Computed values

[SevenNet-0 (machine-learned potential)] Sc3In2N5 (I4/mmm): lowest optical phonon frequency at Γ (imaginary shown as negative) = 90.38 cm⁻¹
[MACE-MPA-0 (machine-learned potential)] CoTe (P63/mmc), under biaxial strain of +0.75% in the (0001) plane: lowest optical phonon frequency at Γ (imaginary shown as negative) = 63.59 cm⁻¹
[r2SCAN+D3(BJ)+SOC] AlBNSb (P-6m2): lowest optical phonon frequency at Γ (imaginary shown as negative) = -223.0 cm⁻¹
[PET-OMat-S (machine-learned potential)] Sn3Ge4Se7 (C2/m): lowest optical phonon frequency at Γ (imaginary shown as negative) = -81.50 cm⁻¹
[r2SCAN meta-GGA] ThOs2Si2 (I4/mmm), uniaxial [001] strain of -1.5%: lowest optical phonon frequency at Γ (imaginary shown as negative) = 97.96 cm⁻¹
[PET-OMat-S (machine-learned potential)] Nb2N3 (P-3m1): lowest optical phonon frequency at Γ (imaginary shown as negative) = 157.7 cm⁻¹
[MACE-MPA-0 (machine-learned potential)] HfGe2SiO8 (Pm): lowest optical phonon frequency at Γ (imaginary shown as negative) = 120.2 cm⁻¹
[DFT (PBEsol)] Zn2SeTe (R3m), under biaxial strain of +1.5% in the (0001) plane: lowest optical phonon frequency at Γ (imaginary shown as negative) = 44.54 cm⁻¹
[DFT (PBE)] Mg4SiGe (R-3m), +1.6% biaxial strain in the (0001) plane, other dimensions held: lowest optical phonon frequency at Γ (imaginary shown as negative) = 93.46 cm⁻¹
[PET-OMat-S (machine-learned potential)] In3Ga4AlN8 (Pm): lowest optical phonon frequency at Γ (imaginary shown as negative) = 75.76 cm⁻¹
[DFT (PBE)] Ga5InN6 (P3m1): lowest optical phonon frequency at Γ (imaginary shown as negative) = 61.31 cm⁻¹
[PET-MAD-S 1.6 (machine-learned potential)] nitratine (NaNO3), under biaxial strain of -1% in the (0001) plane: lowest optical phonon frequency at Γ (imaginary shown as negative) = 81.93 cm⁻¹
[DFT (PBE)] fluorite-type CoSi2, under biaxial strain of +1.5% in the (001) plane, other dimensions fixed: lowest optical phonon frequency at Γ (imaginary shown as negative) = 300.3 cm⁻¹
[DFT (PBEsol)] Al3PAs2 (Imm2), using the Ga3PAs2 cell parameters: lowest optical phonon frequency at Γ (imaginary shown as negative) = 89.99 cm⁻¹
[SevenNet-l3i5 (machine-learned potential)] hexagonal close-packed Nb: lowest optical phonon frequency at Γ (imaginary shown as negative) = 62.62 cm⁻¹
[PET-OMAD-S (machine-learned potential)] PtCu5Al2 (R-3m): lowest optical phonon frequency at Γ (imaginary shown as negative) = 59.73 cm⁻¹